amorphous In2O3, O atom (bonded to 4 In; 3.50 Å from the defect) at an O vacancy with one H 3.8 Å away (charge -1; as H on metal; the missing O was bonded to 3 In; the metals nearest to the vacant site are In at 1.8 Å, In at 1.9 Å, In at 2.2 Å, In at 3.5 Å and In at 3.5 Å) by LAK on r2SCAN geometries (remark: such values missed their lab check; a learned potential made the glass; it may ionize in a larger cell; metals trap two of the electrons, and in HSE06 such forms are almost never as stable as charge +1) → quadrupole coupling C_Q of ¹⁷O -1.91 MHz
near-interface O_N in the SiO₂/Si₃N₄ system, 0.4 Å into the amorphous Si3N4 from interface 2, at a site bonded to 3 Si, Fermi level at the VBM of amorphous Si3N4, against O2 molecules and N2 molecules by HSE06 hybrid DFT (remark: one site in one model; not checked against measurements) → formation energy (charge +1) -3.71 eV
a-InGaZnO (In:Ga:Zn = 3:2:1), O atom (neighbours Ga at 1.87 Å (which has 5 O), Zn at 2.02 Å (4 O), Zn at 2.03 Å (5 O), In at 2.20 Å (6 O)), defect-free, melt-quenched sample 1, broadened by 1 eV, energy scale aligned to the experimental peak of ZnO by r2SCAN with half a core hole (remark: such values missed their lab check; a learned potential made the glass) → onset of the O K-edge absorption (where the cross-section reaches 0.25 Mb) 532.52 eV, centroid of the O K-edge absorption (over 528 to 548 eV) 539.12 eV, peak energy of the O K-edge absorption (1st of 2 peaks) 538.6 eV, peak energy of the O K-edge absorption (2nd of 2 peaks) 543.9 eV
F diffusion in bulk Ru by r2SCAN meta-GGA (remark: this method missed its lab check) → migration barrier of the interstitial F 0.55 eV
c-Si, substitutional Bi dopant adjacent to a substitutional Pt dopant, charge 0, spin 1/2, about Cs symmetry, nucleus: Pt with 3 Si at 2.31 to 2.33 Å and 1 Bi at 2.65 Å, part of the defect and with the most spin by PBEsol on HSE06 geometries (remark: transition-metal guests' couplings missed their lab check; the ground state is unsure; the orbital term is left out, and may be large) → axial ¹⁹⁵Pt hyperfine coupling b (A∥ = a + 2b) 95.3 MHz
aqueous cleavage of the Ge-O bond of Ge(GeH3)3-OH (a cluster model of germanium) by OH⁻, 3 additional explicit water molecules, 1 M etchant, associative mechanism by ωB97M-V/SMD//B3LYP-D4 (remark: this method missed its lab check; rough, as its top isn't a saddle) → Gibbs energy barrier at 25 °C (largest rise from the reactants or any minimum reached first) 36.6 kJ/mol, log10 of the Eyring rate per bond in s⁻¹ (25 °C, 1 mol/L of etchant) 6.4, log10 of the second-order Eyring rate constant per bond in L mol⁻¹ s⁻¹ (25 °C, dilute limit) 6.4
2H-AlN, C on the N site adjacent to Ga on the Al site, charge 0, spin 1/2, about C1 symmetry, nucleus: Al with 3 N at 1.87 to 1.92 Å and 1 C at 1.95 Å, 1.95 Å from the atom with the most spin by DD-PBE0 on HSE06 geometries → quadrupole coupling eQVzz/h of ²⁷Al 4.05 MHz, net spin on the atom (in its Voronoi cell) 0.026 electrons
α-quartz SiO₂ (space group P3₂21, #154), Al on the Si site adjacent to Zr on the Si site, charge 0, spin 1/2, about C1 symmetry, nucleus: Zr with 4 O at 1.90 to 2.03 Å, part of the defect, 2.03 Å from the atom with the most spin by r2SCAN on HSE06 geometries (remark: HSE06, which gave the structure, may spread the hole too far) → quadrupole coupling eQVzz/h of ⁹¹Zr -17.8 MHz, net spin on the atom (in its Voronoi cell) -0.007 electrons
alpha-Al2O3 (space group R-3c), interstitial Ag, charge 0, spin 1/2, about C3 symmetry, nucleus: O with 4 Al at 1.80 to 2.00 Å, 4.42 Å from the atom with the most spin, mean of 3 alike by r2SCAN on HSE06 geometries (remark: this charge is never the stable one; in a test radical the isotropic part was over 25% off the all-electron value) → isotropic ¹⁷O hyperfine coupling a -10.4 MHz, axial ¹⁷O hyperfine coupling b (A∥ = a + 2b) -0.68 MHz
threefold-coordinated Ga atom with one dangling bond and three N neighbours, near the interface between HfO₂ and GaN(0001), 0.7 Å into the GaN from interface 1, the Ga face, (0001), of GaN against HfO2, total charge 0, reaction: Ga• + NH3 → Ga-NH2 + H by RPBE (remark: one path at one site in one model; the released atom ends up bonded, not free; not checked against measurements) → energy of the transition state relative to the neutral dangling bond alone and NH3 in the gas 2.18 eV
polar orthorhombic (Pca21) Hf0.25Zr0.75O2 with Ge on 3.12% of the cation sites, stress-free, one quasi-random Zr24Hf7GeO64 cell, uniform polarization reversal through the tetragonal structure by r2SCAN+rVV10 (remark: not checked against measurements) → switching barrier 29.4 meV per formula unit, energy of the reversed state relative to the start, with the dopants left in place 0.2 meV per formula unit, spontaneous polarization (half the charge switched along c) 49.1 μC/cm²
m-HfO₂, C on the O site adjacent to In on the Hf site, charge 0, spin 1/2, on the O site with 3 Hf at a mean 2.08 Å, about C1 symmetry, nucleus: O with 3 Hf at 2.05 to 2.10 Å, 2.82 Å from the atom with the most spin by r2SCAN on HSE06 geometries (remark: in a test radical the isotropic part was over 25% off the all-electron value) → isotropic ¹⁷O hyperfine coupling a -9.48 MHz, axial ¹⁷O hyperfine coupling b (A∥ = a + 2b) -3.69 MHz
C adatom on the Ni-terminated (100) facet of δ-Ni₂Si, with lattice parameters b < a < c and 13.4 Si atoms per nm² preadsorbed, A = 1.05 nm² by rev-vdW-DF2 → shortest bond from adsorbate C to surface Si 1.79 Å
otherwise clean Si0.25Ge0.75(001)-2×1, band of the Si-H stretch of SiH bonded to three Ge (one mode per cell) at the reacting site before the step H* + H* → H2(g) (at neighbouring atoms of two dimers in one row (Si-H and Si-H)), simulation cell of 2.5 nm² by rev-vdW-DF2 (remark: not checked against measurements) → infrared intensity (per cell, field normal to the surface) 17 km/mol
amorphous gallium zinc oxide with an atomic Ga:Zn ratio of 2:1, O atom (bonded to 3 Ga; to 2 Ga and 1 Zn without the defect; 1.71 Å from the defect) at interstitial H (charge -1; as a hydroxyl; nearest metals Ga at 2.4 Å, Ga at 2.4 Å, Ga at 2.6 Å, Ga at 2.9 Å and Ga at 3.0 Å) by r2SCAN meta-GGA (remark: such values missed their lab check; a learned potential made the glass; metals trap two of the electrons; includes a lasting rearrangement of the glass) → quadrupole coupling C_Q of ¹⁷O 3.11 MHz, field-gradient asymmetry η 0.77
bond cleavage in CH₃CH₂OH* yielding CH₃CH₂O* and H* on the (110) facet of Mo after preadsorption of 2.3 C5H4Et per nm², A = 1.75 nm² by r2SCAN+rVV10//rev-vdW-DF2 (remark: the same calculation in rev-vdW-DF2 missed its lab check on clean surfaces' barriers) → activation barrier from the adsorbed reactant 0.17 eV, reverse activation barrier from the separately adsorbed products 2.11 eV